First-principles data

At the r2SCAN level, In<sub>Ni</sub> (q = 0) in cubic InCuNi<sub>4</sub> [No. 216] (supercell size: 24 atoms, reference: pure elements) (remark: not the ground state; doubtful) shows a ΔE<sub>f</sub> of 1.00 eV. At the HSE06 level, Cs<sub>i</sub> (q = 0) in cubic VCsN<sub>2</sub> [No. 227] (supercell size: 32 atoms, reference: pure elements) (remark: doubtful: it includes the strain energy of another functional's geometry) shows a ΔE<sub>f</sub> of 6.21 eV. According to LDA, a neutral N interstitial in Ir3InAl2 [P4/mmm] (24-atom cell, from the pure elements) (remark: doubtful: it includes the strain energy of another functional's geometry) has a ΔE<sub>f</sub> of 2.29 eV. At the r2SCAN+SOC level, Al<sub>Ga</sub> (q = 0) in rhombohedral Al<sub>3</sub>GaPd<sub>4</sub> [No. 146] (supercell size: 32 atoms, reference: pure elements) (remark: doubtful: it includes the strain energy of another functional's geometry) shows a ΔE<sub>f</sub> of -0.56 eV.